Calculated properties

DFT-PBEsol gives a neutral As-site vacancy (V_As) (site 2 of 5) in In2Al4NAs5 (P3m1) (supercell of 36 atoms) (remark: doubtful) a net spin moment of the cell of 0.122 μB and a largest spin moment on one atom of 0.010 μB.